First-principles data

* Eu3MgSi2O8 (C2/c, monoclinic): DFT (r2SCAN) enthalpy of formation -3.2 eV/atom
* MnBr3 (manganese tribromide) (R-3c, rhombohedral): r2SCAN+U+rVV10 ρ 4.68 g/cm^3, E_compound − E_competing phases 135 meV/atom, total DOS at the Fermi energy 0.46 per eV per atom
* CaY2Te3 (calcium yttrium telluride) (C2/m, monoclinic): r2SCAN+rVV10, for the best-conducting or the mean polarisation first plasmon energy E_p (best-conducting or mean polarisation) 1.82 eV
* LiBiSn2Te4 (lithium bismuth tin telluride) (C2/m, monoclinic): r2SCAN+rVV10 (remark: without LO-TO splitting) highest-frequency Γ mode without LO–TO splitting 192 1/cm